Calculated properties

Cs3CuGe4 (Pmmn)
functional: DFT (LDA)
electron effective mass: 0.88 m_e

ZnCoO2 (Pmmm)
functional: DFT (PBEsol)
shear modulus (Hill average): 62.41 GPa
Young's modulus (Hill average): 169.4 GPa
highest zone-centre vibration of the computed cell: 510.6 cm⁻¹
largest spin moment on one atom: 2.365 μB
Poisson's ratio (Hill average): 0.357
longitudinal speed of sound in a polycrystal: 6.364 km/s

trirutile magnesium tantalate
functional: hybrid DFT (HSE06)
electron effective mass: 1.48 m_e

Cr2PdTe6 (P-31m), at 2 GPa
functional: DFT (PBEsol)
volume: 23 Å³/atom